Simulation summary

La2FeCoO6 (space group R-3, no. 148) was studied in HSE12, where its calculated bandgap energy equals 3.8 eV.

A sheet of CdI2-type VBr2 (space group P-3m1) (2 layers) was studied in r2SCAN+D3(BJ) (remark: not the ground state), where its calculated bandgap energy equals 2.2 eV.

Within HISS, CsRbBr2F2 (space group I4mm) is found to have a calculated bandgap energy of 4.5 eV.

Within HSE06, the (10-10) facet of Ca4RhAg3 (space group R-3m, no. 166) (film thickness 4.4 Å) is found to have a calculated bandgap energy of 0.0 eV.

Within rVV10, a sheet of Pd3V2S8 (space group P-3m1) (3 layers) is found to have a calculated bandgap energy of 1.1 eV.

The (11-20) facet of Ru3PtAl4 (space group R-3m, no. 166) (film thickness 6.3 Å) was studied in HSE06, where its calculated bandgap energy equals 0.0 eV.

Within HSE06, the (110) facet of MoAl4 (space group I4/m, no. 87) (film thickness 9.3 Å) is found to have a calculated bandgap energy of 0.0 eV.

Within HSE06, the (10-10) facet of Ta2RuN3 (space group P-62m, no. 189) (film thickness 8.9 Å) is found to have a calculated bandgap energy of 0.0 eV.

Within DD-RSH-CAM, CaTiF6 (space group R-3m, no. 166) is found to have a calculated bandgap energy of 10.6 eV.

Within DD-RSH-CAM, ordered BaSe0.5Te0.5 (space group Pmmn, no. 59) is found to have a calculated bandgap energy of 2.8 eV.

AgCo3CuAl3 (space group P4mm, no. 99) was studied in PBEsol+DMFT, where its calculated bandgap energy equals 0.0 eV.

The (010) surface of Hg3STe2 (space group Cmc21) (3.8 Å film) was studied in HISS, where its calculated bandgap energy equals 1.9 eV.

The (11-20) facet of TiVMo2N4 (space group P3m1, no. 156) (film thickness 5.6 Å) was studied in HSE06, where its calculated bandgap energy equals 0.0 eV.

The (110) facet of CdHg2Te3 (space group F222, no. 22) (film thickness 7.5 Å) was studied in HSE06, where its calculated bandgap energy equals 0.0 eV.

Within HSE06, Sb4SiS8 (space group F-43m, no. 216) is found to have a calculated bandgap energy of 1.6 eV.

Within r2SCANh, BaSrCu2O3 (space group P-1, no. 2) is found to have a calculated bandgap energy of 3.0 eV.